Calculated properties

Compound	System	Functional	Remark	Result
loss of one H atom from adsorbed CH<sub>2</sub>CNHCH to the Co(0001) surface, leaving CH<sub>2</sub>CNHC* and H*	-	rev-vdW-DF2	not checked against measurements	ΔE<sub>rxn</sub> (species adsorbed separately) -0.02 eV
the reaction Ti(CH3)Cl* → TiCl* + CH3* on Si-terminated C54-TiSi2(111)	-	r²SCAN+rVV10//rev-vdW-DF2	this method puts whole depositions too far uphill	ΔE<sub>rxn</sub> (species adsorbed separately) -0.43 eV
amorphous SiO<sub>2</sub> with 4.1×10¹⁴ OH/cm²	reaction O-H* + MoCp2H2 → O-MoH(C5H5)2* + H2 (MoCp2H2 = bis(cyclopentadienyl)dihydridomolybdenum) at a full inhibitor layer of bis(dimethylamino)dimethylsilane (bound by SiMe2(NMe2)2 + H* → SiC4H12N* + C2H7N; 2.1 per nm²), less one molecule per cell,, A = 1.45 nm² per cell	optB88-vdW//r²SCAN+rVV10	not checked against measurements; one patch of a glass that a learned potential made; the reference layer relaxed to a lower form; the slab has a lower form	reaction energy to the adsorbed products, relative to the separated reactants -0.61 eV; E(separated products) − E(separated reactants) -0.48 eV
CH<sub>3</sub>N(C)CH<sub>2</sub>* dissociation into CH<sub>3</sub>NC* and CH<sub>2</sub>* on Cu(111)	-	optB88-vdW//rev-vdW-DF2	not checked against measurements	ΔE<sub>rxn</sub> (species adsorbed separately) 0.05 eV
clean Si(001)-(2×1) terraces separated by rebonded SB steps	reaction SiH2(g) → SiH2* (addition to dangling bonds; the Si atom bridges the two sites) at the two atoms of the upper terrace's last dimer (bare Si and bare Si), A = 4.73 nm² per surface cell	RPBE//r²SCAN+rVV10	not checked against measurements; a structure isn't fully relaxed; the steps were kept buckled, though a level form with spins is lower in some methods	reaction energy ΔE, separated reactants → product -3.05 eV
the reaction N(CH3)2* → CH3NCH2* + H* on Si-terminated CoSi2(111)	-	r²SCAN+rVV10//rev-vdW-DF2	not checked against measurements	ΔE<sub>rxn</sub> (species adsorbed separately) 0.22 eV
fragmentation of adsorbed Rh(CH<sub>2</sub>CHCH<sub>2</sub>) into one Rh adatom and adsorbed CH<sub>2</sub>CHCH<sub>2</sub> on Rh(111) already carrying 11.9 O adatoms per square nanometer	in-plane cell area 1.01 nm²	rev-vdW-DF2	this method puts whole depositions too far uphill; the layer rearranges into a higher form than its reference, and a lower one may exist	ΔE<sub>rxn</sub> (species adsorbed separately) 0.78 eV
the reaction (Cp)* → cyclo[CCHCHCHCH]* + H* on Al/Ni-terminated NiAl(110) precovered with 12.8 Al per nm²	0.94 nm² cell	RPBE//rev-vdW-DF2	not checked against measurements; the surface itself rearranges	ΔE<sub>rxn</sub> (species adsorbed separately) 0.92 eV
loss of one H atom from adsorbed CCH<sub>2</sub>CH<sub>2</sub>CCCH<sub>2</sub>CHC to the Ir(111) surface, leaving CCH<sub>2</sub>CH<sub>2</sub>CCCHCHC* and H*	-	RPBE//rev-vdW-DF2	not checked against measurements	ΔE<sub>rxn</sub> (species adsorbed separately) 0.02 eV
the reaction Si(CH3)2* → SiCH3* + CH3* on Mo(110)	-	rev-vdW-DF2	not checked against measurements	ΔE<sub>rxn</sub> (species adsorbed separately) -0.90 eV
reaction Mo((CH3)3CN)(NH3)* → Mo((CH3)3CNH)(NH2)* on Mo/N-terminated β-Mo2N(001)	-	RPBE//rev-vdW-DF2	this method puts whole depositions too far uphill; the program warned about an electronic state	ΔE<sub>rxn</sub> (species adsorbed separately) -0.89 eV
elementary step RuH<sub>2</sub>* + * → RuH* + H* on RuAl(100) with Al termination	-	RPBE//rev-vdW-DF2	this method puts whole depositions too far uphill	ΔE<sub>rxn</sub> (species adsorbed separately) 0.78 eV
the reaction CHNH2* → CHNH* + H* on Ru/Si-terminated CsCl-type RuSi(110)	-	r²SCAN+rVV10//rev-vdW-DF2	not checked against measurements	ΔE<sub>rxn</sub> (species adsorbed separately) 0.19 eV
clean Ru(0001)	reaction [C5H9O2]* + Hf(NMe2)4 → NMe2* + [C5H9O2]Hf(NMe2)3* (Hf(NMe2)4 = tetrakis(dimethylamido)hafnium) at a full inhibitor layer of pivalic acid (bound by tBuCOOH → C5H9O2* + ½ H2; 3.8 per nm²), less one molecule per cell,, A = 1.57 nm² per cell	optB88-vdW//r²SCAN+rVV10	not checked against measurements; a chelated product may be lower; a product has no bond to the surface, and might desorb	reaction energy to the adsorbed products, relative to the separated reactants -0.75 eV
stepped (0001) surface of 4H-SiC (bilayer step height), all other surface sites capped by H	reaction SiHCl3(g) → SiHCl2* + Cl* (dissociative adsorption) at two neighbouring atoms of a step's edge (bare C and bare C), A = 2.62 nm² per surface cell	RPBE//r²SCAN+rVV10	not checked against measurements	reaction energy ΔE, separated reactants → product -0.20 eV
amorphous Si3N4 with 4.3 NH2 and 4.3 NH per nm²	reaction [C5HF6O2]* + Hf(NMe2)4 → NMe2* + [C5HF6O2]Hf(NMe2)3 (Hf(NMe2)4 = tetrakis(dimethylamido)hafnium) at a full inhibitor layer of hexafluoroacetylacetone (enol) (bound by Hhfac + NH2* → C5HO2F6* + NH3; 1.7 per nm²), less one molecule per cell,, 1.16 nm² cell	HSE06-D3(BJ)//r²SCAN+rVV10	not checked against measurements; its edge-sharing tetrahedra may be unusually reactive; one patch of a glass that a learned potential made; the slab has a lower form	reaction energy to the adsorbed products, relative to the separated reactants -1.89 eV; E(separated products) − E(separated reactants) -0.88 eV
(2×1) phase of H-covered Ge(001)	reaction SiH2(g) + H* → SiH3* (insertion in a surface bond) at a surface Sn atom next to Ge, A = 2.56 nm² per surface cell	RPBE//r²SCAN+rVV10	not checked against measurements; a structure isn't fully relaxed	reaction energy ΔE, separated reactants → product -2.71 eV
reaction Al(CH3CH(CH2)CH3)(hfac)* → Al(CH3CH(CH2)CH3)* + hfac* on Al-terminated θ-CuAl2(001)	hfac: hexafluoroacetylacetonate	optB88-vdW//rev-vdW-DF2	this method puts whole depositions too far uphill; the surface itself rearranges	ΔE<sub>rxn</sub> (species adsorbed separately) 0.46 eV
elementary step *Si<sub>3</sub>H<sub>8</sub> → *SiH<sub>3</sub>SiH<sub>2</sub>SiH<sub>2</sub> + *H on tetragonal-phase MoSi<sub>2</sub>(110) with mixed Mo/Si termination	-	optB88-vdW//rev-vdW-DF2	not checked against measurements; an adsorbate has partly split; a bond is so stretched that an adsorbate may be little more than its pieces	ΔE<sub>rxn</sub> (species adsorbed separately) -0.09 eV
(0001)-oriented α-Al<sub>2</sub>O<sub>3</sub> with a hydroxylated surface, 15.3 bridge-bonded OH per nm²	reaction O-H* + SiH(NMe2)3 → O-SiH(NMe2)2* + HNMe2 (first ligand exchange), A = 1.37 nm² per surface cell	ωB97M-V//r²SCAN+rVV10	not checked against measurements	E(separated products) − E(separated reactants) -0.95 eV; reaction energy excluding product desorption (separated reactants to adsorbed products) -1.22 eV; product desorption energy 0.27 eV
the reaction Ta(CH3)* → Ta* + CH3* on Al-terminated Al3Ta(110)	-	rev-vdW-DF2	this method puts whole depositions too far uphill	ΔE<sub>rxn</sub> (species adsorbed separately) 0.47 eV
the reaction SiClCH2CHCH2* → CH2CHCH2* + SiCl* on Co/Si-terminated CoSi(100)	-	r²SCAN+rVV10//rev-vdW-DF2	not checked against measurements; the slab's lower magnetic state isn't used	ΔE<sub>rxn</sub> (species adsorbed separately) 0.37 eV
clean (100) surface of TiN	reaction BuCN → C5H8N* + H* (by C-H scission, on the surface's metal atoms; BuCN = pentanenitrile), A = 1.16 nm² per cell	r²SCAN+rVV10	not checked against measurements	reaction energy to the adsorbed products, relative to the separated reactants -1.05 eV
clean GaN (10-10)	reaction SiH2Cl2(g) → SiH2Cl* + Cl* (dissociative adsorption; SiH2Cl goes to the N atom and Cl to the Ga atom) at two bonded surface atoms (bare Ga and bare N), A = 1.32 nm² per surface cell	rev-vdW-DF2//r²SCAN+rVV10	not checked against measurements	reaction energy ΔE, separated reactants → product -2.66 eV